ThNi2Si2 (I4/mmm): calculated and measured properties

Lattice constant a. Calculations give 4.051 Å with DFT-PBEsol. Experiment gives 4.076 Å (ThCr2Si2 type, X-ray diffraction).